Simulation summary

## In₁₇NbSe₂₇ (space group #1)
DFT-r2SCAN results
largest local moment: 0.43 μB
μ_0M_s: 0.00 T
magnitude of the spin polarization at the Fermi level: 0.00 %
energy advantage of parallel spin alignment over the best alternative arrangement: -11 meV per magnetic atom

## AgIrS₂ (space group #11), neutral Ir-site vacancy
DFT-r2SCAN results
change in total supercell magnetisation on introducing a vacancy: 0.99 μB

## Hf₆CN₂ (space group #162), (10-10) surface
DFT-r2SCAN results
work function: 3.21 eV

## Zr₃Mn₂Ni₄ (space group #2), (0 1 0) surface
DFT-r2SCAN results
E_surf: 2.14 J/m2